Calculated properties

1. tetragonal AGS: DFT (r2SCAN) crystal density 4.66 g/cm³, signed distance to the hull of all other phases (positive above) -71 meV per atom, E$_{coh}$ 3.54 eV atom⁻¹ [observed: density 4.72 g/cm³ (chalcopyrite, X-ray)]
2. Ca$_3$O$_2$ in P-3m1: r2SCAN+rVV10 crystal density 2.82 g/cm³, signed distance to the hull of all other phases (positive above) 121 meV per atom, E$_{coh}$ 4.97 eV atom⁻¹, DOS at the Fermi level 0.21 per eV per atom
3. Ta2O5 in C2/m: DFT (r2SCAN) crystal density 7.59 g/cm³, signed distance to the hull of all other phases (positive above) 14 meV per atom, E$_{coh}$ 7.38 eV atom⁻¹ [observed: Ta2O5 (rhombic): density 8.2 g/cm³, cohesive energy 7.1745 eV per atom (0 K)]
4. NbHS$_2$ in P6$_3$/mmc: rev-vdW-DF2 crystal density 4.35 g/cm³, signed distance to the hull of all other phases (positive above) -20 meV per atom
5. TlP$_2$N$_3$F$_2$ in Fdd2: DFT (r2SCAN) crystal density 5.10 g/cm³, signed distance to the hull of all other phases (positive above) -31 meV per atom, E$_{coh}$ 4.36 eV atom⁻¹
6. CuCr2O4 in I41/amd: r2SCAN+U crystal density 5.40 g/cm³, signed distance to the hull of all other phases (positive above) 15 meV per atom [observed: density 5.4 g/cm³ (tetragonal, 298 K)]
7. Sb$_2$O$_3$ (diantimony trioxide) in Cmc2$_1$: r2SCAN+rVV10 crystal density 5.63 g/cm³, E$_{coh}$ 4.26 eV atom⁻¹ [observed: Sb2O3 (orthorhombic (valentinite), Pccn): density 5.67 g/cm³ (298 K); Sb2O3 (phase not stated): cohesive energy 4.0547 eV per atom (0 K)]
8. Ba$_2$Pt$_9$B$_6$ in P6/mmm: DFT (r2SCAN) crystal density 12.99 g/cm³, signed distance to the hull of all other phases (positive above) 82 meV per atom, E$_{coh}$ 5.93 eV atom⁻¹, DOS at the Fermi level 0.22 per eV per atom
9. LiZn$_2$ in I4/mmm: DFT (r2SCAN) crystal density 5.51 g/cm³, E$_{coh}$ 1.65 eV atom⁻¹, DOS at the Fermi level 0.227 per eV per atom
10. CaZnSi in P6$_3$/mmc: DFT (r2SCAN) crystal density 3.51 g/cm³, signed distance to the hull of all other phases (positive above) -55 meV per atom, E$_{coh}$ 3.27 eV atom⁻¹, DOS at the Fermi level 0.14 per eV per atom
11. Pd$_3$Si in R-3c: DFT (r2SCAN) crystal density 10.03 g/cm³, signed distance to the hull of all other phases (positive above) 100 meV per atom, E$_{coh}$ 4.75 eV atom⁻¹, DOS at the Fermi level 0.11 per eV per atom [observed: Pd3Si (Fe3C type, Pnma): density 10.12 g/cm³]
12. TiOF2 in Pm: DFT (r2SCAN) crystal density 3.04 g/cm³, E$_{coh}$ 5.85 eV atom⁻¹ [observed: TiOF2 (cubic, Pm-3m): density 3.09 g/cm³ (X-ray diffraction)]
13. SbTeI in Pnma: r2SCAN+rVV10 crystal density 5.86 g/cm³, signed distance to the hull of all other phases (positive above) -26 meV per atom, E$_{coh}$ 2.51 eV atom⁻¹ [observed: density 5.96 g/cm³ (298 K, X-ray)]
14. Ba$_3$WO$_5$I$_2$ in Imm2: DFT (r2SCAN) crystal density 5.68 g/cm³, signed distance to the hull of all other phases (positive above) 77 meV per atom, E$_{coh}$ 5.45 eV atom⁻¹
15. LiBa2Bi3 in I4mm: r2SCAN+rVV10 crystal density 7.36 g/cm³, signed distance to the hull of all other phases (positive above) 73 meV per atom, E$_{coh}$ 3.15 eV atom⁻¹, DOS at the Fermi level 0.53 per eV per atom
16. Th$_3$Al$_2$C$_4$ in P2/m: DFT (r2SCAN) crystal density 8.78 g/cm³, signed distance to the hull of all other phases (positive above) 78 meV per atom, E$_{coh}$ 6.53 eV atom⁻¹, DOS at the Fermi level 0.22 per eV per atom
17. BiSeI in P21/m: r2SCAN+rVV10 crystal density 6.35 g/cm³, signed distance to the hull of all other phases (positive above) 27 meV per atom, E$_{coh}$ 2.70 eV atom⁻¹ [observed: BiSeI (Pnma): density 7.16 g/cm³ (298 K, X-ray)]
18. LuAl$_2$B$_6$ in P6/mmm: DFT-PBEsol crystal density 5.91 g/cm³, DOS at the Fermi level 0.17 per eV per atom
19. La2SeI in R-3m: r2SCAN+rVV10 crystal density 6.46 g/cm³, signed distance to the hull of all other phases (positive above) 52 meV per atom, E$_{coh}$ 4.88 eV atom⁻¹, DOS at the Fermi level 0.80 per eV per atom
20. K$_2$SeS$_2$ in Cmc2$_1$: r2SCAN+rVV10 crystal density 2.72 g/cm³, signed distance to the hull of all other phases (positive above) -7 meV per atom, E$_{coh}$ 3.11 eV atom⁻¹
21. NbVO2(PO4)2 in P4/n: r2SCAN+rVV10 crystal density 3.84 g/cm³, signed distance to the hull of all other phases (positive above) 15 meV per atom, E$_{coh}$ 5.97 eV atom⁻¹
22. K3NaF4 in Fmm2: DFT (r2SCAN) crystal density 2.57 g/cm³, signed distance to the hull of all other phases (positive above) 40 meV per atom, E$_{coh}$ 3.79 eV atom⁻¹
23. ScIr2In in Fm-3m: DFT-PBEsol crystal density 13.92 g/cm³, DOS at the Fermi level 0.12 per eV per atom
24. CsRb(N$_3$)$_2$ in R-3m: DFT (r2SCAN) crystal density 2.45 g/cm³, signed distance to the hull of all other phases (positive above) 32 meV per atom, E$_{coh}$ 3.93 eV atom⁻¹
25. MnCrTe$_2$ in P4$_2$/mmc: r2SCAN+rVV10 crystal density 4.96 g/cm³, E$_{coh}$ 3.36 eV atom⁻¹
26. PtInAl in R-3m: DFT (r2SCAN) crystal density 9.55 g/cm³, signed distance to the hull of all other phases (positive above) 47 meV per atom, E$_{coh}$ 4.65 eV atom⁻¹, DOS at the Fermi level 0.37 per eV per atom
27. ThC$_4$ in C2/m: DFT (r2SCAN) crystal density 7.68 g/cm³, E$_{coh}$ 7.42 eV atom⁻¹, DOS at the Fermi level 0.224 per eV per atom
28. Cs2Ag3BH4 in P3m1: r2SCAN+rVV10 crystal density 4.63 g/cm³, signed distance to the hull of all other phases (positive above) 44 meV per atom, E$_{coh}$ 2.91 eV atom⁻¹, DOS at the Fermi level 0.16 per eV per atom
29. Ca4Pt3 in P4/mmm: DFT (r2SCAN) crystal density 7.39 g/cm³, signed distance to the hull of all other phases (positive above) 57 meV per atom, E$_{coh}$ 4.50 eV atom⁻¹, DOS at the Fermi level 0.32 per eV per atom
30. NaLi3Zn2I8 in P-4: r2SCAN+rVV10 crystal density 3.90 g/cm³, signed distance to the hull of all other phases (positive above) 30 meV per atom, E$_{coh}$ 2.55 eV atom⁻¹
31. KSiBO$_4$ in Pna2$_1$: DFT (r2SCAN) crystal density 2.81 g/cm³, signed distance to the hull of all other phases (positive above) -1 meV per atom, E$_{coh}$ 6.04 eV atom⁻¹
32. RbAu$_3$Ga$_2$ in Pnma: DFT (r2SCAN) crystal density 10.17 g/cm³, signed distance to the hull of all other phases (positive above) -22 meV per atom, E$_{coh}$ 3.14 eV atom⁻¹, DOS at the Fermi level 0.28 per eV per atom